Relaxed structures from a DFT study of the etch step (*Ge)GeCl3 → *GeCl + GeCl2(g) (GeCl2 leaving; once the site has reacted with 2 HCl) on Ge(100)-(2×1), with one H on each dimer atom

They can include metastable forms, forms that only their symmetry keeps from distorting, and reference structures, such as a clean host or a free molecule. Many lattices were held, and may come from another functional. Learned potentials proposed many of the starting structures, and made any amorphous part.

A slab (2 Cl, 56 Ge and 24 H atoms), relaxed in r2SCAN+rVV10 with the first 32 atoms held:
82
Lattice="11.3135 0 0 0 11.3135 0 0 0 25" pbc="T T F"
H 3.677 0.849 6.007
H 9.331 0.846 6
H 4.808 1.98 6.007
H 10.467 1.982 6
H 0.846 3.674 6
H 6.505 3.677 6.007
H 1.982 4.811 6
H 7.637 4.808 6.007
H 3.674 6.503 6
H 9.334 6.505 6.007
H 4.811 7.639 6
H 10.465 7.637 6.007
H 0.849 9.334 6.007
H 6.503 9.331 6
H 1.98 10.465 6.007
H 7.639 10.467 6
Ge 2.828 0 6.937
Ge 8.485 0 6.937
Ge 0 2.828 6.937
Ge 5.657 2.828 6.937
Ge 2.828 5.657 6.937
Ge 8.485 5.657 6.937
Ge 0 8.485 6.937
Ge 5.657 8.485 6.937
Ge 1.414 1.414 8.352
Ge 7.071 1.414 8.352
Ge 4.243 4.243 8.352
Ge 9.899 4.243 8.352
Ge 1.414 7.071 8.352
Ge 7.071 7.071 8.352
Ge 4.243 9.899 8.352
Ge 9.899 9.899 8.352
Ge 11.289 0.025 9.767
Ge 2.835 2.843 9.767
Ge 8.517 2.797 9.763
Ge 0.007 5.642 9.755
Ge 5.629 5.684 9.768
Ge 2.849 8.465 9.765
Ge 8.47 8.478 9.766
Ge 5.67 11.308 9.756
Ge 4.28 1.435 11.143
Ge 7.074 4.241 11.085
Ge 9.88 7.034 11.141
Ge 1.413 9.901 11.097
Ge 1.425 4.257 11.204
Ge 7.058 9.89 11.203
Ge 9.902 1.416 11.278
Ge 4.236 7.077 11.273
Ge 2.837 0.005 12.463
Ge 5.718 2.863 12.531
Ge 8.453 5.596 12.531
Ge 11.306 8.478 12.463
Ge 0.04 2.878 12.676
Ge 2.779 5.674 12.705
Ge 5.641 8.535 12.703
Ge 8.437 11.278 12.673
Ge 1.493 1.363 13.984
Ge 4.236 4.152 13.993
Ge 7.163 7.077 13.992
Ge 1.319 7.173 14.049
Ge 9.947 9.822 13.983
Ge 4.144 9.995 14.049
Ge 7.017 1.444 14.053
Ge 9.872 4.298 14.055
H 9.934 1.381 15.123
Ge 0.482 10.829 15.22
Ge 5.121 0.538 15.314
Ge 3.34 2.293 15.304
Ge 8.843 2.471 15.303
Ge 5.668 5.647 15.282
Ge 10.776 6.196 15.316
Ge 9.02 7.975 15.304
Ge 2.236 9.08 15.287
Cl 4.403 6.918 16.524
H 2.95 2.708 16.738
H 8.605 8.366 16.738
H 0.103 11.208 16.671
H 5.487 0.162 16.767
H 8.683 2.631 16.817
Cl 6.746 4.562 16.838
H 11.152 5.83 16.768
H 2.496 8.819 16.782

A slab (3 Cl, 56 Ge and 25 H atoms), relaxed in r2SCAN+rVV10 with the first 32 atoms held:
84
Lattice="11.3135 0 0 0 11.3135 0 0 0 25" pbc="T T F"
H 3.677 0.849 6.007
H 9.331 0.846 6
H 4.808 1.98 6.007
H 10.467 1.982 6
H 0.846 3.674 6
H 6.505 3.677 6.007
H 1.982 4.811 6
H 7.637 4.808 6.007
H 3.674 6.503 6
H 9.334 6.505 6.007
H 4.811 7.639 6
H 10.465 7.637 6.007
H 0.849 9.334 6.007
H 6.503 9.331 6
H 1.98 10.465 6.007
H 7.639 10.467 6
Ge 2.828 0 6.937
Ge 8.485 0 6.937
Ge 0 2.828 6.937
Ge 5.657 2.828 6.937
Ge 2.828 5.657 6.937
Ge 8.485 5.657 6.937
Ge 0 8.485 6.937
Ge 5.657 8.485 6.937
Ge 1.414 1.414 8.352
Ge 7.071 1.414 8.352
Ge 4.243 4.243 8.352
Ge 9.899 4.243 8.352
Ge 1.414 7.071 8.352
Ge 7.071 7.071 8.352
Ge 4.243 9.899 8.352
Ge 9.899 9.899 8.352
Ge 0.024 5.639 9.745
Ge 5.667 0.011 9.783
Ge 11.29 0.02 9.76
Ge 2.836 2.845 9.772
Ge 8.504 2.793 9.762
Ge 5.625 5.679 9.764
Ge 2.85 8.453 9.758
Ge 8.461 8.501 9.76
Ge 7.076 4.25 11.086
Ge 9.917 7.067 11.083
Ge 1.421 9.896 11.08
Ge 4.281 1.478 11.188
Ge 1.418 4.237 11.218
Ge 7.047 9.888 11.233
Ge 9.89 1.402 11.26
Ge 4.226 7.058 11.269
Ge 8.518 5.624 12.429
Ge 2.844 11.296 12.45
Ge 11.311 8.49 12.454
Ge 5.737 2.923 12.616
Ge 0.026 2.832 12.672
Ge 2.752 5.676 12.725
Ge 5.64 8.484 12.702
Ge 8.45 11.285 12.695
Ge 7.189 7.003 13.903
Ge 1.445 1.278 13.963
Ge 9.864 4.296 13.98
Ge 9.933 9.796 13.996
Ge 4.148 9.954 14.029
Ge 7.03 1.45 14.08
Ge 4.136 4.136 14.093
Ge 1.288 7.165 14.054
H 6.423 5.893 14.661
Ge 5.122 0.49 15.297
Ge 3.273 2.168 15.293
Ge 10.731 6.181 15.285
Ge 8.97 7.939 15.263
Ge 2.259 9.034 15.297
Ge 0.471 10.768 15.251
Ge 8.588 2.786 15.396
H 9.605 1.819 16.042
Ge 4.52 5.314 16.284
H 7.891 3.569 16.514
H 2.868 2.507 16.738
H 11.03 5.802 16.747
Cl 5.27 7.313 16.749
H 8.551 8.332 16.694
H 0.103 11.192 16.691
H 5.467 0.116 16.755
H 2.593 8.701 16.761
Cl 2.492 5.458 17.077
Cl 5.521 4.037 17.725

A slab (3 Cl, 56 Ge and 25 H atoms), relaxed in r2SCAN+rVV10 with the first 32 atoms held:
84
Lattice="11.3135 0 0 0 11.3135 0 0 0 25" pbc="T T F"
H 3.677 0.849 6.007
H 9.331 0.846 6
H 4.808 1.98 6.007
H 10.467 1.982 6
H 0.846 3.674 6
H 6.505 3.677 6.007
H 1.982 4.811 6
H 7.637 4.808 6.007
H 3.674 6.503 6
H 9.334 6.505 6.007
H 4.811 7.639 6
H 10.465 7.637 6.007
H 0.849 9.334 6.007
H 6.503 9.331 6
H 1.98 10.465 6.007
H 7.639 10.467 6
Ge 2.828 0 6.937
Ge 8.485 0 6.937
Ge 0 2.828 6.937
Ge 5.657 2.828 6.937
Ge 2.828 5.657 6.937
Ge 8.485 5.657 6.937
Ge 0 8.485 6.937
Ge 5.657 8.485 6.937
Ge 1.414 1.414 8.352
Ge 7.071 1.414 8.352
Ge 4.243 4.243 8.352
Ge 9.899 4.243 8.352
Ge 1.414 7.071 8.352
Ge 7.071 7.071 8.352
Ge 4.243 9.899 8.352
Ge 9.899 9.899 8.352
Ge 0.025 5.638 9.746
Ge 5.667 0.01 9.784
Ge 11.29 0.02 9.761
Ge 2.837 2.844 9.771
Ge 8.505 2.794 9.762
Ge 5.624 5.679 9.763
Ge 2.85 8.454 9.758
Ge 8.462 8.499 9.761
Ge 7.074 4.251 11.084
Ge 9.916 7.064 11.085
Ge 1.419 9.895 11.081
Ge 4.276 1.474 11.188
Ge 1.417 4.232 11.218
Ge 7.048 9.886 11.234
Ge 9.89 1.404 11.262
Ge 4.227 7.059 11.269
Ge 8.518 5.62 12.431
Ge 11.308 8.491 12.456
Ge 2.84 11.293 12.453
Ge 5.728 2.928 12.61
Ge 0.025 2.833 12.678
Ge 2.747 5.677 12.721
Ge 5.639 8.483 12.707
Ge 8.446 11.288 12.694
Ge 7.187 6.998 13.905
Ge 1.441 1.275 13.967
Ge 9.864 4.298 13.987
Ge 9.926 9.796 13.997
Ge 4.144 9.953 14.032
Ge 7.024 1.458 14.072
Ge 4.124 4.133 14.086
Ge 1.286 7.166 14.055
H 6.422 5.885 14.659
Ge 5.123 0.492 15.294
Ge 3.272 2.164 15.294
Ge 10.729 6.187 15.292
Ge 8.963 7.939 15.266
Ge 2.254 9.035 15.301
Ge 0.463 10.767 15.255
Ge 8.607 2.759 15.39
H 9.639 1.759 15.959
Ge 4.518 5.322 16.263
H 7.954 3.496 16.565
H 2.869 2.509 16.738
Cl 5.24 7.335 16.723
H 8.542 8.329 16.697
H 0.097 11.195 16.693
H 5.477 0.123 16.751
H 11.029 5.811 16.755
H 2.584 8.699 16.765
Cl 2.496 5.447 17.077
Cl 5.553 4.061 17.696

A slab (3 Cl, 56 Ge and 25 H atoms), relaxed in r2SCAN+rVV10 with the first 32 atoms held:
84
Lattice="11.3135 0 0 0 11.3135 0 0 0 25" pbc="T T F"
H 3.677 0.849 6.007
H 9.331 0.846 6
H 4.808 1.98 6.007
H 10.467 1.982 6
H 0.846 3.674 6
H 6.505 3.677 6.007
H 1.982 4.811 6
H 7.637 4.808 6.007
H 3.674 6.503 6
H 9.334 6.505 6.007
H 4.811 7.639 6
H 10.465 7.637 6.007
H 0.849 9.334 6.007
H 6.503 9.331 6
H 1.98 10.465 6.007
H 7.639 10.467 6
Ge 2.828 0 6.937
Ge 8.485 0 6.937
Ge 0 2.828 6.937
Ge 5.657 2.828 6.937
Ge 2.828 5.657 6.937
Ge 8.485 5.657 6.937
Ge 0 8.485 6.937
Ge 5.657 8.485 6.937
Ge 1.414 1.414 8.352
Ge 7.071 1.414 8.352
Ge 4.243 4.243 8.352
Ge 9.899 4.243 8.352
Ge 1.414 7.071 8.352
Ge 7.071 7.071 8.352
Ge 4.243 9.899 8.352
Ge 9.899 9.899 8.352
Ge 5.669 0.003 9.751
Ge 11.283 0.026 9.762
Ge 2.829 2.849 9.771
Ge 8.503 2.803 9.763
Ge 0.027 5.636 9.768
Ge 5.627 5.678 9.766
Ge 2.853 8.45 9.759
Ge 8.468 8.49 9.761
Ge 4.261 1.431 11.137
Ge 7.066 4.246 11.095
Ge 9.882 7.034 11.116
Ge 1.405 9.883 11.07
Ge 7.067 9.922 11.197
Ge 9.888 1.419 11.266
Ge 1.448 4.248 11.26
Ge 4.254 7.078 11.276
Ge 11.294 8.48 12.446
Ge 2.81 11.297 12.437
Ge 5.722 2.838 12.534
Ge 8.45 5.627 12.505
Ge -0.001 2.864 12.691
Ge 5.663 8.555 12.663
Ge 8.449 11.292 12.697
Ge 2.82 5.699 12.778
Ge 1.398 1.271 13.95
Ge 7.173 7.127 13.933
Ge 4.141 3.959 14.023
Ge 9.828 4.307 14.039
Ge 1.277 7.161 14.049
Ge 9.933 9.796 13.991
Ge 4.139 9.972 14.003
Ge 7 1.438 14.076
H 6.255 6.245 14.776
Ge 0.439 10.784 15.249
Ge 5.088 0.482 15.312
Ge 3.205 2.124 15.297
Ge 10.739 6.191 15.322
Ge 8.991 7.973 15.296
Ge 2.237 9.058 15.258
Ge 8.603 2.705 15.413
H 9.667 1.672 15.857
Cl 5.401 4.423 15.923
Ge 4.102 6.733 16.316
H 2.827 2.625 16.702
H 8.006 3.334 16.679
H 8.594 8.388 16.724
H 2.607 8.744 16.736
H 0.09 11.201 16.693
H 5.452 0.085 16.757
H 11.121 5.822 16.768
Cl 5.628 7.681 17.623
Cl 2.748 5.808 17.817

A slab (3 Cl, 56 Ge and 25 H atoms), relaxed in r2SCAN+rVV10 with the first 32 atoms held:
84
Lattice="11.3135 0 0 0 11.3135 0 0 0 25" pbc="T T F"
H 3.677 0.849 6.007
H 9.331 0.846 6
H 4.808 1.98 6.007
H 10.467 1.982 6
H 0.846 3.674 6
H 6.505 3.677 6.007
H 1.982 4.811 6
H 7.637 4.808 6.007
H 3.674 6.503 6
H 9.334 6.505 6.007
H 4.811 7.639 6
H 10.465 7.637 6.007
H 0.849 9.334 6.007
H 6.503 9.331 6
H 1.98 10.465 6.007
H 7.639 10.467 6
Ge 2.828 0 6.937
Ge 8.485 0 6.937
Ge 0 2.828 6.937
Ge 5.657 2.828 6.937
Ge 2.828 5.657 6.937
Ge 8.485 5.657 6.937
Ge 0 8.485 6.937
Ge 5.657 8.485 6.937
Ge 1.414 1.414 8.352
Ge 7.071 1.414 8.352
Ge 4.243 4.243 8.352
Ge 9.899 4.243 8.352
Ge 1.414 7.071 8.352
Ge 7.071 7.071 8.352
Ge 4.243 9.899 8.352
Ge 9.899 9.899 8.352
Ge 5.668 0.003 9.75
Ge 11.284 0.025 9.763
Ge 2.828 2.849 9.771
Ge 8.504 2.802 9.764
Ge 0.027 5.637 9.768
Ge 5.626 5.678 9.766
Ge 2.852 8.45 9.76
Ge 8.468 8.491 9.762
Ge 4.261 1.43 11.136
Ge 7.066 4.245 11.095
Ge 9.883 7.036 11.117
Ge 1.405 9.882 11.073
Ge 7.067 9.925 11.196
Ge 9.89 1.419 11.267
Ge 1.448 4.25 11.26
Ge 4.253 7.078 11.277
Ge 2.81 11.299 12.437
Ge 5.723 2.835 12.533
Ge 8.449 5.627 12.503
Ge 11.296 8.479 12.451
Ge 0.001 2.865 12.692
Ge 5.663 8.557 12.661
Ge 8.45 11.292 12.698
Ge 2.819 5.7 12.78
Ge 7.176 7.131 13.929
Ge 1.399 1.272 13.952
Ge 4.141 3.956 14.02
Ge 9.829 4.31 14.037
Ge 9.934 9.798 13.992
Ge 4.139 9.973 14.001
Ge 7.002 1.438 14.079
Ge 1.278 7.161 14.056
H 6.261 6.25 14.778
Ge 0.443 10.782 15.249
Ge 5.09 0.482 15.311
Ge 3.207 2.123 15.299
Ge 10.737 6.192 15.324
Ge 8.99 7.976 15.294
Ge 2.241 9.06 15.262
Ge 8.605 2.709 15.414
H 9.67 1.677 15.859
Cl 5.409 4.423 15.919
Ge 4.124 6.719 16.291
H 2.834 2.624 16.705
H 8.008 3.338 16.68
H 8.584 8.387 16.721
H 2.606 8.755 16.74
H 0.095 11.199 16.693
H 5.452 0.083 16.757
H 11.108 5.819 16.77
Cl 2.715 5.778 17.735
Cl 5.622 7.62 17.662

A slab (3 Cl, 56 Ge and 25 H atoms), relaxed in r2SCAN+rVV10 with the first 32 atoms held:
84
Lattice="11.3135 0 0 0 11.3135 0 0 0 25" pbc="T T F"
H 3.677 0.849 6.007
H 9.331 0.846 6
H 4.808 1.98 6.007
H 10.467 1.982 6
H 0.846 3.674 6
H 6.505 3.677 6.007
H 1.982 4.811 6
H 7.637 4.808 6.007
H 3.674 6.503 6
H 9.334 6.505 6.007
H 4.811 7.639 6
H 10.465 7.637 6.007
H 0.849 9.334 6.007
H 6.503 9.331 6
H 1.98 10.465 6.007
H 7.639 10.467 6
Ge 2.828 0 6.937
Ge 8.485 0 6.937
Ge 0 2.828 6.937
Ge 5.657 2.828 6.937
Ge 2.828 5.657 6.937
Ge 8.485 5.657 6.937
Ge 0 8.485 6.937
Ge 5.657 8.485 6.937
Ge 1.414 1.414 8.352
Ge 7.071 1.414 8.352
Ge 4.243 4.243 8.352
Ge 9.899 4.243 8.352
Ge 1.414 7.071 8.352
Ge 7.071 7.071 8.352
Ge 4.243 9.899 8.352
Ge 9.899 9.899 8.352
Ge 0.011 5.639 9.742
Ge 5.664 0.015 9.784
Ge 11.29 0.021 9.762
Ge 2.826 2.844 9.767
Ge 8.507 2.796 9.768
Ge 5.633 5.676 9.763
Ge 2.857 8.452 9.76
Ge 8.462 8.501 9.762
Ge 7.082 4.255 11.097
Ge 9.901 7.057 11.095
Ge 1.424 9.894 11.078
Ge 4.28 1.489 11.185
Ge 1.389 4.224 11.203
Ge 7.058 9.901 11.23
Ge 9.891 1.399 11.27
Ge 4.243 7.058 11.268
Ge 11.307 8.49 12.447
Ge 2.842 11.303 12.448
Ge 8.507 5.624 12.471
Ge 5.721 2.944 12.613
Ge 0.016 2.822 12.698
Ge 2.753 5.645 12.666
Ge 5.682 8.481 12.699
Ge 8.458 11.285 12.713
Ge 1.448 1.262 13.987
Ge 9.859 4.294 14.018
Ge 7.222 7.038 13.959
Ge 1.3 7.12 14.001
Ge 9.958 9.793 14.01
Ge 4.197 9.972 13.999
Ge 7.019 1.465 14.065
Ge 4.043 4.094 14.074
H 6.419 6.072 14.836
Ge 2.273 9.023 15.179
Ge 5.129 0.502 15.307
Ge 3.263 2.156 15.319
Ge 10.78 6.169 15.305
Ge 9.029 7.947 15.298
Ge 0.473 10.767 15.277
Ge 8.439 2.898 15.427
Cl 4.429 5.372 15.874
H 9.342 2.036 16.334
H 7.557 3.785 16.329
H 5.509 0.104 16.747
H 2.884 2.603 16.742
H 11.195 5.762 16.732
H 8.608 8.333 16.73
H 2.736 8.565 16.662
H 0.107 11.178 16.709
Cl 0.273 8.584 18.352
Cl 2.656 11.025 18.375
Ge 2.487 8.805 18.535

A slab (1 Cl, 55 Ge and 25 H atoms), relaxed in r2SCAN+rVV10 with the first 32 atoms held:
81
Lattice="11.3135 0 0 0 11.3135 0 0 0 25" pbc="T T F"
H 3.677 0.849 6.007
H 9.331 0.846 6
H 4.808 1.98 6.007
H 10.467 1.982 6
H 0.846 3.674 6
H 6.505 3.677 6.007
H 1.982 4.811 6
H 7.637 4.808 6.007
H 3.674 6.503 6
H 9.334 6.505 6.007
H 4.811 7.639 6
H 10.465 7.637 6.007
H 0.849 9.334 6.007
H 6.503 9.331 6
H 1.98 10.465 6.007
H 7.639 10.467 6
Ge 2.828 0 6.937
Ge 8.485 0 6.937
Ge 0 2.828 6.937
Ge 5.657 2.828 6.937
Ge 2.828 5.657 6.937
Ge 8.485 5.657 6.937
Ge 0 8.485 6.937
Ge 5.657 8.485 6.937
Ge 1.414 1.414 8.352
Ge 7.071 1.414 8.352
Ge 4.243 4.243 8.352
Ge 9.899 4.243 8.352
Ge 1.414 7.071 8.352
Ge 7.071 7.071 8.352
Ge 4.243 9.899 8.352
Ge 9.899 9.899 8.352
Ge 0.012 5.638 9.745
Ge 5.666 0.014 9.783
Ge 11.291 0.021 9.759
Ge 2.828 2.843 9.769
Ge 8.505 2.798 9.765
Ge 5.634 5.676 9.762
Ge 2.858 8.45 9.757
Ge 8.463 8.5 9.763
Ge 7.083 4.255 11.097
Ge 9.904 7.06 11.098
Ge 1.424 9.893 11.071
Ge 4.28 1.483 11.184
Ge 1.394 4.226 11.208
Ge 7.055 9.897 11.233
Ge 9.889 1.401 11.263
Ge 4.245 7.057 11.266
Ge 0.003 8.489 12.447
Ge 2.845 11.291 12.442
Ge 8.507 5.625 12.473
Ge 5.722 2.938 12.608
Ge 0.013 2.819 12.694
Ge 2.756 5.653 12.674
Ge 5.67 8.485 12.703
Ge 8.462 11.285 12.708
Ge 1.441 1.248 13.972
Ge 9.857 4.29 14.019
Ge 7.215 7.04 13.956
Ge 1.319 7.147 14.007
Ge 9.967 9.799 14.007
Ge 4.161 9.948 14.008
Ge 7.017 1.46 14.063
Ge 4.053 4.093 14.07
H 6.425 6.078 14.846
Ge 5.117 0.486 15.284
Ge 3.257 2.149 15.288
Ge 10.791 6.175 15.283
Ge 9.033 7.949 15.276
Ge 2.3 8.986 15.277
Ge 0.508 10.733 15.269
Ge 8.434 2.896 15.427
Cl 4.478 5.314 15.894
H 9.336 2.034 16.336
H 7.556 3.784 16.331
H 5.473 0.105 16.739
H 2.873 2.571 16.72
H 11.192 5.805 16.729
H 8.628 8.335 16.716
H 2.676 8.601 16.725
H 0.143 11.153 16.711
